r2SCAN+rVV10 predicts that hydroxylated monoclinic ZrO2(001) (7.5 bridging OH per nm²) with adsorbed AlCl3 (adsorbed as the whole molecule, 0.93 per square nanometre) (remark: not checked against measurements) has an adsorption energy (against half a free Al2Cl6 molecule) of -2.12 eV. HSE06-D3(BJ)//r2SCAN+rVV10 gives the reaction GaCl(g) → GaCl* (adsorption of a growth species) on GaN(0001) with adsorbed H (H on 3 of every 4 surface atoms, 1.05 nm² slab cell) (remark: not checked against measurements) an adsorption energy (negative if bound) of -1.99 eV.